Computed values

At the HSE06 level, caesium magnesium phosphate (Pnma) shows a magnetic moment per atom of 0.00 μB per atom.
According to r²SCAN, Hf13Li5N16 (Pm) has a magnetic moment per atom of 0.00 μB per atom.
According to r²SCAN, KBa3Sn2TaO10 (P4/mmm) has a magnetic moment per atom of 0.00 μB per atom.
According to r2SCAN+rVV10, Bi3SbS6 (Cm) has a magnetic moment per atom of 0.00 μB per atom.
According to r²SCAN, Bi2Tc6Zr8SrBa (Pmma) has a magnetic moment per atom of 0.00 μB per atom.
At the r²SCAN level, AlGaCs2Se4 (C2/c) shows a magnetic moment per atom of 0.00 μB per atom.
At the r²SCAN level, MoLa3N5 (I4/mcm) shows a magnetic moment per atom of 0.00 μB per atom.
According to r²SCAN, Al8CaBa3O16 (P-31m) has a magnetic moment per atom of 0.00 μB per atom.
According to r2SCAN+rVV10, Bi3TeS2 (P-3m1) has a magnetic moment per atom of 0.00 μB per atom.
According to r²SCAN, TlRbF4 (Pbcm) has a magnetic moment per atom of 0.00 μB per atom.
According to r2SCAN+rVV10, BaMg3GeBiI (P-3m1) has a magnetic moment per atom of 0.00 μB per atom.
According to r2SCAN+rVV10, TaNF2 (Pnma) has a magnetic moment per atom of 0.00 μB per atom.
According to r²SCAN, Bi3PtGe2O11 (Pc) has a magnetic moment per atom of 0.00 μB per atom.
According to r²SCAN, AlZr2Sc (I4/mmm) has a magnetic moment per atom of 0.00 μB per atom.
According to r²SCAN, Pt9Ni5Co4 (Cmmm) has a magnetic moment per atom of 0.88 μB per atom.
According to r²SCAN, RhSn4 (I41/acd) has a magnetic moment per atom of 0.00 μB per atom.